Calculated properties

thermal ALD of IrAl on Al/Ir-terminated IrAl(110) from IrF6, then Al(CH3)3, then H2, doses: 10 Pa for 2 s then 100 Pa for 10 s then 100 Pa for 10 s, with 5 s purges by a mean-field microkinetic model on optB88-vdW//rev-vdW-DF2 (worse than guessing on published processes) (remark: this model missed its lab check; some by-products' volatility is assumed; saturation is unsure, as dense layers rebuild the surface; no growth of IrAl, with solid AlF3 favoured; that may be false, as this functional puts deposition too far uphill; not yet steady; a gap in growth may be false, as a full layer can jam in the model) → net areal density of Al atoms added per cycle at 100 °C -0.016 atoms/nm², net areal density of Ir atoms added per cycle at 100 °C 0.00 atoms/nm², net areal density of Al atoms added per cycle at 200 °C -0.053 atoms/nm², net areal density of Ir atoms added per cycle at 200 °C 0.011 atoms/nm²
thermal ALD of Al3Sc on Al/Sc-terminated Al3Sc(111) from ScCp3, then AlCl3, then H2, doses: 10 Pa for 2 s then 100 Pa for 10 s then 100 Pa for 10 s, with 5 s purges by a mean-field microkinetic model on RPBE//rev-vdW-DF2 (worse than guessing on published processes) (remark: this model missed its lab check; the precursor already loosens a ligand as it lands; the model has no sink for the precursor's carbon, so any that stays limits growth; saturation is unsure, as dense layers rebuild the surface; no growth of Al3Sc; that may be false, as this functional puts deposition too far uphill) → net areal density of Al atoms added per cycle at 200 °C -0.34 atoms/nm², net areal density of Sc atoms added per cycle at 200 °C -0.11 atoms/nm²
thermal ALD of RuAl on Al-terminated RuAl(100) from Ru(Me-amd)2(CO)2, then Al(N(CH3)2)3, then H2, doses: 10 Pa for 2 s then 100 Pa for 10 s then 100 Pa for 10 s, with 5 s purges, Me-amd: N,N'-dimethylacetamidinate by a mean-field microkinetic model on r²SCAN+rVV10//rev-vdW-DF2 (worse than guessing on published processes) (remark: this model missed its lab check; depends on steps whose barriers are unknown; growth from the precursor alone may be false; the precursor already loosens a ligand as it lands; the model has no sink for the precursor's carbon, so any that stays limits growth; no growth of RuAl, with solid Al2O3 favoured; that may be false, as this functional puts deposition too far uphill; not yet steady) → net areal density of Al atoms added per cycle at 300 °C 0.037 atoms/nm², net areal density of Ru atoms added per cycle at 300 °C 0.00 atoms/nm²
Co(CO)3(NO)/Al(CH3)2Cl/H2 thermal ALD of CoAl (dosed in that order) on Al/Co-terminated CoAl(110), doses: 10 Pa for 2 s then 100 Pa for 10 s then 100 Pa for 10 s, with 5 s purges by a mean-field microkinetic model on rev-vdW-DF2 (worse than guessing on published processes) (remark: this model missed its lab check; growth from the precursor alone may be false; the model has no sink for the precursor's carbon, so any that stays limits growth; saturation is unsure, as dense layers rebuild the surface; no growth of CoAl, with solid AlN favoured; that may be false, as this functional puts deposition too far uphill) → net areal density of Al atoms added per cycle at 100 °C 0.00 atoms/nm², net areal density of Co atoms added per cycle at 100 °C 0.00 atoms/nm²
thermal ALD of NiAl on Al/Ni-terminated NiAl(110) from Ni(CH2CHCH2)Cp, then AlI3, then H2, doses: 10 Pa for 2 s then 100 Pa for 10 s then 100 Pa for 10 s, with 5 s purges by a mean-field microkinetic model on RPBE//rev-vdW-DF2 (worse than guessing on published processes) (remark: this model missed its lab check; the model has no sink for the precursor's carbon, so any that stays limits growth; no growth of NiAl; that may be false, as this functional puts deposition too far uphill) → net areal density of Al atoms added per cycle at 400 °C 0.00 atoms/nm², net areal density of Ni atoms added per cycle at 400 °C 0.00 atoms/nm²
thermal atomic layer deposition of RhAl on the Al/Rh-terminated RhAl(110) surface with [RhCl(PF3)2]2 followed by Al(CH3)2Cl and then H2, doses: 10 Pa for 2 s then 100 Pa for 10 s then 100 Pa for 10 s, with 5 s purges by a mean-field microkinetic model on RPBE//rev-vdW-DF2 (worse than guessing on published processes) (remark: this model missed its lab check; growth from the precursor alone may be false; self-limited growth, off the film's composition, with solid Rh2P favoured) → net areal density of Al atoms added per cycle at 100 °C 0.00 atoms/nm², net areal density of Rh atoms added per cycle at 100 °C 0.84 atoms/nm²
thermal ALD of CuAl2 on Al-terminated θ-CuAl2(001) from Cu(hfac)(vtms), then AlH(CH3)2, doses: 10 Pa for 2 s then 100 Pa for 10 s, with 5 s purges, hfac: hexafluoroacetylacetonate, vtms: vinyltrimethylsilane, SiC5H12 by a mean-field microkinetic model on r²SCAN+rVV10//rev-vdW-DF2 (worse than guessing on published processes) (remark: this model missed its lab check; the model has no sink for the precursor's carbon, so any that stays limits growth; some by-products' volatility is assumed; saturation is unsure, as dense layers rebuild the surface; no growth of CuAl2, with solid Al2O3 favoured; that may be false, as this functional puts deposition too far uphill; the co-reactant alone keeps depositing its own metal) → net areal density of Al atoms added per cycle at 100 °C 0.00 atoms/nm², net areal density of Cu atoms added per cycle at 100 °C 0.00 atoms/nm²
thermal ALD of Al3Ti on Al-terminated Al3Ti(110) using TiF4 followed by AlH3(N(CH3)3), doses: 10 Pa for 2 s then 100 Pa for 10 s, with 5 s purges by a mean-field microkinetic model on optB88-vdW//rev-vdW-DF2 (worse than guessing on published processes) (remark: this model missed its lab check; some by-products' volatility is assumed; saturation is unsure, as dense layers rebuild the surface; the cycles deposit an excess of the co-reactant's metal, off the film's composition, with solid AlF3 favoured; the co-reactant alone keeps depositing its own metal) → net areal density of Al atoms added per cycle at 200 °C 1.3e+07 atoms/nm², net areal density of Ti atoms added per cycle at 200 °C 4.1 atoms/nm²
thermal ALD of TiAl on Al-terminated γ-TiAl(110) from Ti(N(CH3)2)4, then Al(C2H5)3, doses: 10 Pa for 2 s then 100 Pa for 10 s, with 5 s purges by a mean-field microkinetic model on optB88-vdW//rev-vdW-DF2 (worse than guessing on published processes) (remark: this model missed its lab check; the model has no sink for the precursor's carbon, so any that stays limits growth; saturation is unsure, as dense layers rebuild the surface; no growth of TiAl, with solid TiC favoured; that may be false, as this functional puts deposition too far uphill; not yet steady) → net areal density of Al atoms added per cycle at 200 °C 0.051 atoms/nm², net areal density of Ti atoms added per cycle at 200 °C 0.0095 atoms/nm²
thermal ALD of Al3Ta on Al-terminated Al3Ta(110) from Ta((CH3)3CN)(N(CH3)2)3, then Al(CH3)2Cl, then H2, doses: 10 Pa for 2 s then 100 Pa for 10 s then 100 Pa for 10 s, with 5 s purges by a mean-field microkinetic model on optB88-vdW//rev-vdW-DF2 (worse than guessing on published processes) (remark: this model missed its lab check; growth from the precursor alone may be false; the model has no sink for the precursor's carbon, so any that stays limits growth; no growth of Al3Ta, with solid AlN favoured; that may be false, as this functional puts deposition too far uphill) → net areal density of Al atoms added per cycle at 200 °C 0.00 atoms/nm², net areal density of Ta atoms added per cycle at 200 °C 0.00 atoms/nm²